Calculated properties

| formula | space group | case | theory | remark | result | experiment |
|---|---|---|---|---|---|---|
| Sc5Si3 | P63/mcm, no. 193 | - | LDA | - | average DOS within approximately ±0.4 eV of the Fermi level 0.718 states/eV per atom | - |
| CrV(1 1 1) slab | Fd-3m, no. 227 | film thickness 6.6 Å | HSE06 | doubtful: it includes the strain energy of another functional's geometry | surface energy γ 3.46 J/m² | - |
| CuNiPd | I4mm, no. 107 | - | HSE06 | doubtful: the cells may be in different spin or electronic states, so their differences needn't come from the stated change | average DOS within approximately ±0.2 eV of the Fermi level 0.385 states/eV per atom; spin polarization ratio near the Fermi energy -46.17 %; maximum site-projected spin moment 1.203 μB | - |
| lithium niobate-type magnesium titanate | - | sodium atom occupying a magnesium lattice site, 1/8 substitution | TASK | - | calculated max. energy gap near E_F 4.183 eV; calculated energy gap between occupied and unoccupied states 0.000 eV | undoped MgTiO3 (geikielite, R-3): band gap 3.7 eV |
| MnY2KO5 | Immm, no. 71 | - | r2SCAN+rVV10 | - | magnetization M 0.44 Bohr magnetons per atom | - |
| NbSiSe | P4/nmm, no. 129 | free-standing 2D crystal, 1 layer thick | r2SCAN+D3(BJ) | - | energy of cleavage 0.55 J/m² | - |
| InNi2CoSb | P-6m2, no. 187 | neutral nickel on the antimony site, 30 atoms per supercell | r2SCAN | doubtful: the cells may be in different spin or electronic states, so their differences needn't come from the stated change | average DOS within approximately ±0.4 eV of the Fermi level 0.768 states/eV per atom | - |
| Ni4Yb2As3P | Amm2, no. 38 | - | GAM | - | volume per atom 15.5 Å3/atom | - |
| Ti4La2SrBaO12 | I4/mmm, no. 139 | - | MS1 | - | average DOS within approximately ±0.4 eV of the Fermi level 0.275 states/eV per atom | - |
| Sc4GaC2Bi | P-6m2 | (11-20) surface, 8.4 Å film | r2SCAN+D3(BJ) | - | electron work function 2.81 eV | - |
| CaLaGeSn | C2, no. 5 | - | r2SCAN+D3(BJ) | - | calculated electronic band gap 0.00 eV | - |
| β-CdUO4 | - | neutral oxygen self-interstitial, 24 atoms per supercell | rev-vdW-DF2 | - | calculated max. energy gap near E_F 1.825 eV; calculated energy gap between occupied and unoccupied states 1.825 eV | - |
| LaRhGe | C2/m | (001) surface, 10.4 Å film | PET-MAD-S 1.6 (machine-learned potential) | - | surface energy γ 0.83 J/m² | - |
| In3PdPt12 | P4/mmm, no. 123 | neutral indium vacancy (site 1 of 2), 32 atoms per supercell | PBEsol | - | average DOS within approximately ±0.4 eV of the Fermi level 0.918 states/eV per atom | - |
| RuSbAs(1 0 0) slab | P21/c, no. 14 | film thickness 10.8 Å | HISS+SOC | doubtful: it includes the strain energy of another functional's geometry | surface energy γ 1.47 J/m² | - |
| Pd3Ti3Ge2Si | P-62m, no. 189 | - | HSE12s | - | calculated electronic band gap 0.00 eV | - |
| SnLa2MgO6(11-20) slab | R-3, no. 148 | film thickness 11.4 Å | MVS | - | E_vac − E_VBM 6.29 eV | - |
| Ni14FeMn | P4/mmm, no. 123 | neutral nickel vacancy (site 3 of 5), 32-atom supercell, referenced to the pure elements | r2SCAN | - | energy of formation 1.76 eV | - |
| Si7Ge2Sn5 | Cm, no. 8 | neutral germanium vacancy (next to 1 Si and 3 Sn), 42-atom supercell, referenced to the pure elements | LDA | doubtful: it includes the strain energy of another functional's geometry | energy of formation 1.52 eV | - |
| CdHg2Ti | P4/mmm, no. 123 | neutral mercury on the titanium site, 32-atom supercell, referenced to the pure elements | r2SCAN+D3(BJ)-ATM | doubtful: it includes the strain energy of another functional's geometry | energy of formation 0.74 eV | - |
| Ag2Au3Pt2 | C2/m, no. 12 | - | MACE-MPA-0 (machine-learned potential) | - | B_0 139 GPa | - |
| Al2Ag2Sr(1 1 0) slab | P4/nmm, no. 129 | film thickness 8.8 Å | r2SCAN+SOC | doubtful: it includes the strain energy of another functional's geometry | surface energy γ 0.95 J/m² | - |
| CdLiCsTe2 | I-4m2, no. 119 | rubidium atom occupying a cesium lattice site, 1/9 substitution | PBEsol | - | calculated max. energy gap near E_F 1.527 eV; calculated energy gap between occupied and unoccupied states 1.527 eV | - |
| Na2CdSiSe4 | I-4 | - | PET-MAD-S 1.6 (machine-learned potential) | - | lowest zone-center optical phonon frequency (negative if imaginary) 42.05 1/cm | - |
| In3Ag2RhLa3 | P31m, no. 157 | neutral silver vacancy, 27 atoms per supercell | r2SCAN+SOC | - | average DOS within approximately ±0.4 eV of the Fermi level 0.847 states/eV per atom | - |
| PtRb2H6(1 1 0) slab | Fm-3m, no. 225 | film thickness 11.9 Å | TPSS | - | calculated electronic band gap 4.45 eV | - |
| Cu4PtTi | F-43m, no. 216 | scandium atom occupying a titanium lattice site, 1/4 substitution | rev-vdW-DF2 | doubtful: it includes the strain energy of another functional's geometry | ΔE_sub -0.81 eV | - |
| Ta2N (ditantalum nitride) | P-31m, no. 162 | scandium atom occupying a tantalum lattice site, 1/18 substitution | r2SCAN | - | ΔE_sub -0.92 eV | - |
| SnCsF2Br(0 1 0) slab | Cm, no. 8 | film thickness 7.1 Å | PBEsol | - | E_vac − E_VBM 5.72 eV | - |
| AlIrBaO6(11-20) slab | P312, no. 149 | film thickness 7.6 Å | HSEsol | - | electron affinity (EA) 5.85 eV | - |
| AuHfN | - | (010)-cut slab, thickness: approx. 10 Å, indexing: ordered cell, substitution: Ag for outermost Au | optB88-vdW | doubtful | electron work function 3.86 eV | - |
| ZnCrSF5 | P1, no. 1 | mercury atom occupying a zinc lattice site (4-fold site), 1/4 substitution | HSE06 | - | calculated max. energy gap near E_F 2.801 eV; calculated energy gap between occupied and unoccupied states 2.801 eV; total spin moment m_s of the cell 12 μB; maximum site-projected spin moment 2.576 μB | - |